r2SCAN with HSE06 band edges run on Zn3WN4 (space group Pmn21), W on Zn's site, site 4b at 0.25 0.33 0.5, in equilibrium with the phases into which the crystal would decompose finished: formation energy with Fermi level at valence band top (charge -2) = 9.70 eV, formation energy with Fermi level at valence band top (charge -3) = 13.77 eV, formation energy with Fermi level at valence band top (charge -4) = 18.06 eV